Pb3 S2 Se1 (P-3m1, No. 164), biaxially strained by +1.6% in the (0001) plane | LDA | strain energy: 3.186 meV per atom | ⟨σ∥⟩ (tension positive): 1.271 GPa
tetragonal BiOBr (P4/nmm), -0.75% uniaxial strain along [100] | MACE-MPA-0+D3(BJ) (machine-learned potential) | strain energy: 0.323 meV per atom | σ_uniaxial (tensile > 0): -0.674 GPa
Al3 As2 Sb1 (P3m1, No. 156), +3% shear deformation between [11-20] and [1-100] | PET-MAD-S 1.6 (machine-learned potential) | strain energy: 2.429 meV per atom | tangential stress: 1.069 GPa
ordered Ga0.5Al0.5N (Cm, No. 8), biaxially strained by -1.2% in the (100) plane | CHGNet 0.3.0 (machine-learned potential) | strain energy: 3.551 meV per atom | ⟨σ∥⟩ (tension positive): -4.332 GPa
SrNi2As2 (I4/mmm), -2.4% biaxial strain in the (001) plane | MACE-MPA-0 (machine-learned potential) | strain energy: 5.857 meV per atom | ⟨σ∥⟩ (tension positive): -1.895 GPa
ordered In0.5Ga0.5Te (P-6m2, No. 187), biaxially strained by +1.6% in the (0001) plane | PBEsol+D3 | strain energy: 3.699 meV per atom | ⟨σ∥⟩ (tension positive): 1.036 GPa
ordered Mg0.5Cd0.25Zn0.25S (I-42m, No. 121), biaxially strained by -2.4% in the (001) plane | PET-MAD-S 1.6 (machine-learned potential) | strain energy: 5.096 meV per atom | ⟨σ∥⟩ (tension positive): -1.554 GPa
Co3 Cu2 (C2/m, No. 12), biaxially strained by +0.8% in the (100) plane | MACE-MPA-0 (machine-learned potential) | strain energy: 0.990 meV per atom | ⟨σ∥⟩ (tension positive): 1.713 GPa
Bi2 Hf1 Sb4 Sr1 (P4/mmm, No. 123), biaxially strained by +3% in the (001) plane | PET-MAD-S 1.6 (machine-learned potential) | strain energy: 12.71 meV per atom | ⟨σ∥⟩ (tension positive): 2.299 GPa
zinc telluride (P6_3mc, No. 186), uniaxial strain ε = +0.5% along [0001] | PBEsol | strain energy: 0.120 meV per atom | σ_uniaxial (tensile > 0): 0.425 GPa
Ni9Sn2Sb (I4/mmm), -3% uniaxial strain along [100] | SevenNet-l3i5 (machine-learned potential) | strain energy: 3.640 meV per atom | σ_uniaxial (tensile > 0): -2.885 GPa
ordered Sn0.5Ge0.2Si0.3 (R3m, No. 160), under uniaxial strain of +3% in the [0001] direction, other dimensions fixed | GFN1-xTB (tight binding) | strain energy: 7.719 meV per atom | σ_uniaxial (tensile > 0): 2.979 GPa
Cd1 S2 Se1 Zn2 (I-4m2, No. 119), under uniaxial strain of +2% in the [100] direction, other dimensions fixed | PBEsol | strain energy: 2.574 meV per atom | σ_uniaxial (tensile > 0): 2.104 GPa
ordered Na0.5Li2.5P (P3m1, No. 156), +2% (0001) biaxial strain, out-of-plane dimension fixed | PET-OMAD-S (machine-learned potential) | strain energy: 3.821 meV per atom | ⟨σ∥⟩ (tension positive): 1.839 GPa
Sn3SiGe4 (P3m1), -1.5% biaxial strain in the (11-20) plane, other dimensions held | PBE | strain energy: 4.246 meV per atom | ⟨σ∥⟩ (tension positive): -1.664 GPa
ordered HfSn0.25Ge0.25Si0.5O4 (P-4m2, No. 115), biaxially strained by +0.75% in the (001) plane | PET-OMat-S+D3(BJ) (machine-learned potential) | strain energy: 1.476 meV per atom | ⟨σ∥⟩ (tension positive): 2.636 GPa
rocksalt indium mononitride (Fm-3m, No. 225), biaxially strained by -0.75% in the (001) plane | MACE-MPA-0 (machine-learned potential) | strain energy: 1.353 meV per atom | ⟨σ∥⟩ (tension positive): -2.287 GPa
WMo2 (Fmmm), +2.4% shear strain between [100] and [001] | PET-OMat-S (machine-learned potential) | strain energy: 3.082 meV per atom | tangential stress: 2.592 GPa
zircon-type bismuth vanadium tetraoxide, biaxially strained by +1.2% in the (001) plane | MACE-MPA-0 (machine-learned potential) | strain energy: 2.069 meV per atom | ⟨σ∥⟩ (tension positive): 1.793 GPa
rocksalt scandium(III) nitride (Fm-3m, No. 225), +1.5% shear deformation between [001] and [110] | PBE | strain energy: 1.304 meV per atom | tangential stress: 2.452 GPa
β′-AuZn, biaxially strained by -1.2% in the (001) plane | PBEsol (remark: doubtful) | strain energy: 1.292 meV per atom
ZrPtSi (Pnma), +1.5% biaxial strain in the (001) plane | PBEsol | strain energy: 7.851 meV per atom | ⟨σ∥⟩ (tension positive): 5.127 GPa
ordered Mn3Ga0.5Al0.5 (Cmmm, No. 65), biaxially strained by +1.6% in the (001) plane | PET-OMat-S (machine-learned potential) | strain energy: 4.177 meV per atom | ⟨σ∥⟩ (tension positive): 3.536 GPa
trigermanium tetranitride (P31c, No. 159), +1% (0001) biaxial strain, out-of-plane dimension fixed | PET-OMat-S (machine-learned potential) | strain energy: 3.016 meV per atom | ⟨σ∥⟩ (tension positive): 3.711 GPa